Simulation summary

We ran DFT-HSE06 on defect complex of an oxygen vacancy and an added hydrogen atom near the a-HfO<sub>2</sub>/a-SiO<sub>2</sub> heterointerface (in the amorphous HfO<sub>2</sub>, 1.2 Å away from interface 1) (remark: one site in one model) and found that its total spin magnetization in charge state 0 is 1 Bohr magnetons, its d<sub>min</sub> of the H atom (bond to Hf, q = 0) is 1.935 Å, its atomic charge of H in the intrinsic atomic orbital basis, charge state 0 is -0.31 e and its Hirshfeld spin on the main spin-bearing atom, Hf, q = 0 is 0.36 Bohr magnetons. When gaseous Os(OH)3⁺ (cation of: trihydroxoosmium) is calculated with ωB97M-V//ωB97X-D3(BJ), the ground state multiplicity M is 3. We ran RPBE ΔSCF on r2SCAN+rVV10 geometries on an F atom (bonded to Mo, and to Ti of the surface; one of 3 alike) of intact adsorbed MoF6 on bare (001) surface of C54-TiSi<sub>2</sub> (at a coverage of 0.64/nm²) (remark: its lab check passed, but had no case like this; the thin slab distorts; the surface is metastable, as it has a lower form; partly dissociated, with a bond stretched by over 18%; at best metastable, as a reacted form is lower; a bond of the surface opens) and found that its binding energy E<sub>b</sub> of the fluorine 1s level with respect to the Fermi energy after calibration to one experimental line is 684.15 eV. When ZrO<sub>2</sub> (polar orthorhombic Pca2₁) doped with Sc on 6.25% of the cation sublattice and charge-balanced by vacancies on 1.56% of O sites (Zr<sub>30</sub>Sc<sub>2</sub>O<sub>63</sub> SQS (one configuration), (111) film strained biaxially by -1%, collective polarization reversal, anions crossing the cation planes, Pbcm-mediated) is calculated with r2SCAN+rVV10, the cell volume per cation at the saddle point is 32.99 Å3 and the computed band gap (at the transition state) is 3.65 eV. When Si substituting for Cu at the (211) twin boundary in θ-CuAl2 (2.71 solute atoms per nm²) is calculated with LAK + Landauer transport (remark: the same calculation in r2SCAN missed its lab check on pure metals' clean boundaries; may include another fault beside the boundary; may not be converged), the excess specific resistance relative to the clean boundary is 0.099 fΩ m², the specific resistance is 1.05 fΩ m², the average reflection probability R is 49.4 % and the Landauer conductance per unit area is 0.4718 ×10¹⁵ S/m². We ran rev-vdW-DF2 on the reaction NH<sub>2</sub>* → NH* + H* on Rh(111) precovered with 7.9 NH per nm² (slab cell with a surface area of 1.01 nm²) (remark: not checked against measurements; the layer rearranges into a higher form than its reference, and a lower one may exist) and found that its ΔE<sub>rxn</sub> (species adsorbed separately) is 0.58 eV. We ran optB86b-vdW on r2SCAN geometries on substitutional ruthenium on the hafnium site (RuHf) in HfB<sub>2</sub> in P6/mmm (remark: not checked against measurements; may not be converged with the cell's size) and found that its solution energy of Ru relative to bulk Ru and bulk Hf is 4.47 eV. We ran ωB97M-V//ωB97X-D3(BJ) on the gas-phase dissociation CHClBr2⁻ (in loosely held pieces) → CHBr2⁻ + Cl (remark: not checked against measurements) and found that its D(0 K) is 2.78 eV. When the band of the O-H stretch of hydrogen-bonded OH bonded to Si (one mode per cell) at the reacting site after the step O-H* + O-MoCl4* → (O)2MoCl3* + HCl (earlier: MoCl5 binds at O-H and loses Cl as HCl) on amorphous SiO2 with 4.1 OH per nm² (1.5 nm² cell) is calculated with rev-vdW-DF2 (remark: not checked against measurements; one small patch, and a learned potential made the glass; the product may have lower forms), the I<sub>IR</sub> per cell (E ⊥ surface) is 36 km/mol. When Ge-H oxidation of the Ge model cluster GeH<sub>2</sub>(GeH<sub>3</sub>)-H by HO<sub>2</sub>⁻(aq) (oxidation in a single elementary step, 1 molar etchant, 3 more waters included explicitly) is calculated with B3LYP-D4/C-PCM (remark: this method missed its lab check; B3LYP-D4 and ωB97M-V disagree, so the saddle may be misplaced; ωB97M-V's barriers for Ge and SiGe are far above those from measured etch rates), the ΔG at 25 °C from the lower to the upper of the two points defining the ωB97M-V barrier is 109.3 kJ mol⁻¹. We ran PBE0-D3(BJ)//ωB97X-D3(BJ) on the gas-phase dissociative ionization e⁻ + isoprene → CH2CHC(CH2)2⁺ (rearranged) + H + 2 e⁻ (parent molecule: 2-methyl-1,3-butadiene) and found that its 0 K thermochemical threshold energy is 11.51 eV. When a Ga atom (bonded to 5 O; 3.31 Å from the defect) at interstitial H (charge +1; as a hydroxyl; nearest metals Ga at 2.5 Å, Ga at 2.6 Å, Ga at 2.6 Å, Ga at 3.2 Å and Ga at 3.3 Å) in Ga<sub>2</sub>O<sub>3</sub> in the amorphous state is calculated with LAK on r2SCAN geometries (remark: such values missed their lab check; a learned potential made the glass), the C_Q (e²qQ/h) of ⁷¹Ga is -8.6 MHz. We ran LC-ωPBE-D3(BJ)/SMD//B3LYP-D4 on the formation of CH<sub>3</sub>COOH and SiH(OSiH<sub>3</sub>)<sub>3</sub> from CH<sub>3</sub>C(O)OOH and SiH(SiH<sub>3</sub>)(OSiH<sub>3</sub>)<sub>2</sub> in aqueous solution (undissociated species, c = 1 mol/L, pure H2O as implicit solvent only) (remark: checked against only a few measurements) and found that its ΔG at 25 °C is -544.7 kJ mol⁻¹. When the reaction HCOOH → O2CH* + H* (by O-H scission) on Mo (110), bare (1.12 nm² surface unit cell, gas-phase pressure of 10 Pa) is calculated with transition-state theory on rev-vdW-DF2//r2SCAN+rVV10 (remark: this method missed its lab check on sticking probabilities; with estimated vibrations), the log10(net TOF / s⁻¹) at 150 °C, without competing reactions is 4.6, the log10(net TOF / s⁻¹) at 250 °C, without competing reactions is 4.5, the log10(net TOF / s⁻¹) at 350 °C, without competing reactions is 4.5 and the log10(net TOF / s⁻¹) at 450 °C, without competing reactions is 4.5. We ran HSE06 ΔSCF on r2SCAN+rVV10 geometries on a C atom (bonded to 3 H and O) of intact adsorbed MeOH on clean amorphous InGaZnO<sub>4</sub> surface (at a coverage of 0.86/nm²) (remark: not checked against measurements; one small patch, and a learned potential made the glass) and found that its C 1s BE shift referenced to C with 3 H and one O as bonded neighbours in methanol vapour is 0.27 eV. When antipolar Pbca Hf<sub>0.5</sub>Zr<sub>0.5</sub>O<sub>2</sub> with a cation-site Ge fraction of 3.12% and an uncompensated O-site vacancy fraction of 1.56% (zero external stress, random alloy modelled by one Zr<sub>16</sub>Hf<sub>15</sub>GeO<sub>63</sub> SQS) is calculated with r2SCAN+rVV10 (remark: not checked against measurements), the relative energy (polar Pca2_1 phase = 0) is -7.8 meV per formula unit. When C on S's site in 1T-HfS2 in P-3m1 is calculated with DFT-HSE06 (remark: a further charge may be stable), the most positive stable charge is 2 e and the lowest thermodynamically stable charge state is -2 e. We ran scalar-relativistic Hartree-Fock on a neutral Ni atom interacting with a neutral Br atom in vacuum (lowest-lying state found, measured from the free-atom dissociation limit) (remark: not checked against measurements) and found that its interatomic potential at 1.2 Å is 42.16 eV, its interatomic potential at 1.3 Å is 27.20 eV, its interatomic potential at 1.4 Å is 17.27 eV, its interatomic potential at 1.5 Å is 10.72 eV, its interatomic potential at 1.6 Å is 6.413 eV and its interatomic potential at 1.8 Å is 1.506 eV. We ran ωB97M-V//ωB97X-D3(BJ) on gaseous GeCl3(Me-amd) (name: trichloro(N,N'-dimethylacetamidinato)germane) and found that its N 2p character of the orbital vacated on vertical ionization is 83 %, its H 1s character of the orbital vacated on vertical ionization is 11 % and its rms radius of the hole orbital for vertical ionization is 1.8 Å. We ran LAK on r2SCAN geometries on a Ga atom (bonded to 4 O; 3.09 Å from the defect) at an O vacancy (charge 0; the missing O was bonded to 2 In and 2 Ga; nearest metals In at 2.0 Å, In at 2.0 Å, Ga at 2.1 Å, Ga at 2.5 Å and Ga at 3.1 Å) in indium gallium oxide (amorphous, 1 In per 5 Ga) (remark: such values missed their lab check; a learned potential made the glass) and found that its C_Q (e²qQ/h) of ⁷¹Ga is -4.6 MHz. We ran r2SCAN+rVV10 on one Al atom on free-standing monolayer h-BN with a single B vacancy whose 3 rim atoms are replaced by O (at the transition state for passing through) and found that its E<sub>def</sub> of the sheet is 6.57 eV. When the gas-phase dissociative electron attachment e⁻ + Ir(CO)(CNMe) → Ir(CO)⁻ + CNMe (CNMe: methyl isocyanide) is calculated with r2SCAN-D4//ωB97X-D3(BJ) (remark: not checked against measurements; includes a large, rough spin-orbit shift), the 0 K thermochemical threshold energy is 1.23 eV. When O vacancy in amorphous In–Zn–O with a cation ratio In:Zn of 1:2 (Fermi energy at E<sub>C</sub>, chemical potential set by ½O<sub>2</sub>) is calculated with DFT-r2SCAN (remark: a learned potential made the glass; not checked against measurements), the σ<sub>Ef</sub> at the most stable site, over samples, q = +2 is 0.24 eV and the σ<sub>Ef</sub> at the most stable site, over samples, q = 0 is 0.24 eV. When HCl on the Co/Si-terminated CoSi(100) surface at an initial Si adatom coverage of 16.2 nm⁻² (slab cell with a surface area of 1.17 nm²) is calculated with RPBE//rev-vdW-DF2 (remark: the same calculation in rev-vdW-DF2 missed its lab check on clean surfaces; the surface itself rearranges; the layer rearranges into a lower form than its reference; the layer is metastable; it binds differently on the clean surface), the coverage-induced change in adsorption energy from the clean surface (positive if weaker) is -0.40 eV.